## (101) face of alpha-cristobalite SiO₂ carrying 4.9 hydroxyls per square nanometre as single silanols, O atom (in C6H13O3V; bonded to C and V) of the adsorbed product of the step O-VO(OiPr)2* + H → O-VO(OiPr)(OCMe2)* + H2 (earlier: VO(OiPr)3 binds at O-H and loses OiPr as iPrOH), surface coverage 0.61 nm⁻²
r²SCAN+rVV10 results
remark: the product may have lower forms
d_O-C: 1.23 Å
d_O-V: 2.05 Å
height above the topmost non-hydrogen atom of the adsorbate-free surface: 2.0 Å

## monoclinic HfO₂(1̄11) hydroxylated to 2.3 bridged and 2.3 terminal OH groups/nm², O atom (in C8H10O2Ru; bonded to C) of the adsorbed product of the step Ru(dmbd)(CO)3 → Ru(dmbd)(CO)2* + CO (dmbd = 2,3-dimethylbutadiene), surface coverage 0.76 nm⁻²
r²SCAN+rVV10 results
remark: the product may have lower forms
d_O-C: 1.15 Å
height above the topmost non-hydrogen atom of the adsorbate-free surface: 3.2 Å